Within PET-OMat-S (machine-learned potential), trigonal In$_9$Ga$_3$Se$_6$TeS$_5$ (P31m, #157) (remark: doubtful: it includes the strain energy of another functional's geometry) is found to have a ΔE$_{mix}$ vs. P3m1 In$_3$GaSe$_2$S$_2$ and P3m1 In$_3$GaSe$_2$Te$_2$ of -1.017 meV atom⁻¹.